Crystal & System & Theory & Remark & Result \\
\hline
a-HfO₂ (6.7 OH/nm²) & reaction MoCl5 → MoCl4* + Cl* at a full inhibitor layer of acetylacetone (enol) (bound by Hacac + OH* → C5H7O2* + H2O; 3.3 per nm²), less one molecule per cell,, 1.19 nm² surface unit cell & rev-vdW-DF2//r2SCAN+rVV10 & not checked against measurements; one patch of a glass that a learned potential made; the inhibitors move aside, over an unknown barrier; the top may be a constrained point on the way into the layer & transition-state energy relative to the separated reactants -0.26 eV; transition-state energy difference between the inhibited and uninhibited surfaces (inhibited − uninhibited, each at its best site) 1.91 eV \\
clean tungsten (110) surface & reaction Hf(NMe2)4 → Hf(NMe2)3* + NMe2* (Hf(NMe2)4 = tetrakis(dimethylamido)hafnium) at a full inhibitor layer of pinacolborane (bound by HBpin → BC6H12O2* + ½ H2; 2.7 per nm²), 1.48 nm² surface unit cell & r2SCAN+rVV10 & not checked against measurements; from a constrained structure, not a true saddle; the inhibitors move aside, over an unknown barrier & transition-state energy relative to the separated reactants 3.92 eV; barrier height measured from the adsorbed state 4.69 eV; transition-state energy difference between the inhibited and uninhibited surfaces (inhibited − uninhibited, each at its best site) 7.51 eV \\
bare Ru(0001) & reaction [C8H18O3P]H* + Hf(NMe2)4 → [C8H18O3P]Hf(NMe2)3* + HNMe2 (Hf(NMe2)4 = tetrakis(dimethylamido)hafnium) at a full inhibitor layer of octylphosphonic acid (bound by OctPO3H2 → PC8H18O3* + ½ H2; 5.7 per nm²), 1.57 nm² cell & optB88-vdW//r2SCAN+rVV10 & not checked against measurements; a lower path may exist; an inhibitor lifts off the surface, over an unknown barrier; from a constrained structure, not a true saddle & transition-state energy relative to the separated reactants 9.52 eV; barrier height measured from the adsorbed state 10.32 eV \\
clean copper (100) surface & reaction Ru(tmm)(CO)3 → Ru(tmm)(CO)2* + CO* (Ru(tmm)(CO)3 = tricarbonyl(trimethylenemethane)ruthenium) at a full inhibitor layer of (dimethylamino)trimethylsilane (bound by SiMe3(NMe2) → SiC5H14N* + ½ H2; 2.0 per nm²), less one molecule per cell,, 1.01 nm² surface unit cell & r2SCAN+rVV10 & not checked against measurements & transition-state energy relative to the separated reactants -1.20 eV; barrier height measured from the adsorbed state 0.30 eV; transition-state energy difference between the inhibited and uninhibited surfaces (inhibited − uninhibited, each at its best site) 0.04 eV; adsorbed-product state energy with respect to the isolated reactants -1.92 eV \\
clean TiN (100) facet & reaction Ru(tmm)(CO)3 → Ru(tmm)(CO)2* + CO* (Ru(tmm)(CO)3 = tricarbonyl(trimethylenemethane)ruthenium) at a full inhibitor layer of 1-hexyne (bound by BuCCH → C6H9* + ½ H2; 5.6 per nm²), less one molecule per cell,, 1.78 nm² surface unit cell & optB88-vdW//r2SCAN+rVV10 & not checked against measurements; from a constrained structure, not a true saddle; the top may be a constrained point on the way into the layer & transition-state energy relative to the separated reactants -0.03 eV; transition-state energy difference between the inhibited and uninhibited surfaces (inhibited − uninhibited, each at its best site) 0.54 eV \\